crystal  theory  remark  result
Ru(0001) on a VB(101) (CrB type) substrate  r2SCAN+rVV10  -  work of separation 4.80 J/m2; work of adhesion (capped at twice the metal surface energy) 4.80 J/m2; Young contact angle θY 61 degrees; film–substrate separation 1.57 Å
hexagonal NbSe2(0001)/TaN(10-10) (P-6m2) stack  r2SCAN+rVV10  -  work of separation 0.52 J/m2; shortest interatomic distance across the interface 3.09 Å; Φ(film) − Φ(substrate) 0.28 eV
Pnma PtGe(011) on Cmcm Ta3N5(001)  r2SCAN+rVV10  this method failed a lab check: work of separation  work of separation 1.56 J/m2
tetragonal HfO2(001)/tetragonal AgTaF6(001) stack  r2SCAN+rVV10  -  work of separation 0.80 J/m2; shortest interatomic distance across the interface 2.21 Å; dipole-induced potential shift at the interface 0.93 eV
trigonal MgBe2N2(10-11)/cubic CrN(100) stack  r2SCAN+rVV10  -  work of separation 2.22 J/m2; shortest interatomic distance across the interface 1.74 Å; dipole-induced potential shift at the interface -0.94 eV
Pm-3m ScAl3(100) on P4/mmm NbRu(101)  r2SCAN+rVV10  -  work of separation 3.80 J/m2; shortest interatomic distance across the interface 2.49 Å; Φ(film) − Φ(substrate) -0.06 eV
Fm-3m La(100) on P-6m2 TaN(10-10)  r2SCAN+rVV10  -  work of separation 2.44 J/m2; shortest interatomic distance across the interface 2.42 Å; Φ(film) − Φ(substrate) -2.56 eV
tetragonal TiAlN2(001) [rock salt (100)]/orthorhombic SrZrO3(010) stack  r2SCAN+rVV10  this method failed a lab check: work of separation  work of separation 2.84 J/m2